At the r2SCAN level, distorted-rutile NbO₂ in I4₁/a, No. 88 (remark: without LO-TO splitting) shows a highest Γ-point phonon frequency of 777 cm-1.

At the PET-OMat-S (machine-learned potential) level, TaW₆Ti in P4/mmm, No. 123 (remark: without LO-TO splitting) shows a highest Γ-point phonon frequency of 290 cm-1.

According to HSE06, Ni₂InCuSn₄ in P3̄m1, No. 164 (remark: without LO-TO splitting) has a highest Γ-point phonon frequency of 220 cm-1.

According to BEEF-vdW, UGa₂ in P6/mmm, No. 191 (remark: doubtful: the cell's symmetry or starting geometry may have kept it from a lower structure; without LO-TO splitting) has a highest Γ-point phonon frequency of 172 cm-1.

At the PBEsol level, C6H11I3N2O in P21/c (remark: without LO-TO splitting) shows a highest Γ-point phonon frequency of 3430 cm-1.

At the SevenNet-0 (machine-learned potential) level, Ca3In2O5Se in P4/mmm (remark: without LO-TO splitting) shows a highest Γ-point phonon frequency of 650 cm-1.

According to MACE-MPA-0 (machine-learned potential), HfZrCr4 in P-3m1 (remark: without LO-TO splitting) has a highest Γ-point phonon frequency of 283 cm-1.

According to SevenNet-0 (machine-learned potential), LiIn₅S₄Se₄ in P4̄2m, No. 111 (remark: without LO-TO splitting) has a highest Γ-point phonon frequency of 324 cm-1.

According to PBEsol, Hg2PoTe in P4/mmm (+3% uniaxial strain along [110], other dimensions held) (remark: without LO-TO splitting) has a highest Γ-point phonon frequency of 112 cm-1.

At the PBEsol level, AuHg2GaS4 in I-42m (remark: without LO-TO splitting) shows a highest Γ-point phonon frequency of 330 cm-1.

According to PET-OMat-S (machine-learned potential), Nb5Ni in P4/mmm (remark: without LO-TO splitting) has a highest Γ-point phonon frequency of 222 cm-1.

At the PBEsol level, TiRhPtCu in Pmmm, No. 47 (remark: without LO-TO splitting) shows a highest Γ-point phonon frequency of 236 cm-1.

At the MACE-MPA-0 (machine-learned potential) level, Fe₅Pt₄Pd in Pmmm, No. 47 (remark: without LO-TO splitting) shows a highest Γ-point phonon frequency of 201 cm-1.

At the PET-MAD-S 1.6 (machine-learned potential) level, MgHg₂Te₃ in Imm2, No. 44 (remark: without LO-TO splitting) shows a highest Γ-point phonon frequency of 246 cm-1.

At the PET-OMat-S (machine-learned potential) level, Ti₅W in Amm2, No. 38 (remark: without LO-TO splitting) shows a highest Γ-point phonon frequency of 240 cm-1.

According to MACE-MPA-0 (machine-learned potential), double perovskite LiLa₂TaO₆ (remark: without LO-TO splitting) has a highest Γ-point phonon frequency of 712 cm-1.

According to PBEsol, SnNi4S4 in I-42m (remark: without LO-TO splitting) has a highest Γ-point phonon frequency of 392 cm-1.

According to SevenNet-0 (machine-learned potential), Rb2LaYTe4 in P2/m (remark: without LO-TO splitting) has a highest Γ-point phonon frequency of 132 cm-1.

At the PBEsol level, AlBN₂ in P3m1, No. 156 (remark: without LO-TO splitting) shows a highest Γ-point phonon frequency of 1019 cm-1.

At the PET-OMat-S (machine-learned potential) level, Co4CuAl5 in P4/mmm (remark: without LO-TO splitting) shows a highest Γ-point phonon frequency of 389 cm-1.

At the PBEsol level, ScGaAl2O6 in P-3m1 (remark: without LO-TO splitting) shows a highest Γ-point phonon frequency of 753 cm-1.

According to SevenNet-0 (machine-learned potential), Nb₄FeIr₃ in I4/mmm, No. 139 (remark: without LO-TO splitting) has a highest Γ-point phonon frequency of 178 cm-1.

According to PBEsol, Au₂Sn₃Pb in Pn3̄m, No. 224 (remark: without LO-TO splitting) has a highest Γ-point phonon frequency of 132 cm-1.

At the PET-MAD-S 1.6 (machine-learned potential) level, Sr₂Zn₃Cd₅ in P4̄m2, No. 115 (remark: without LO-TO splitting) shows a highest Γ-point phonon frequency of 182 cm-1.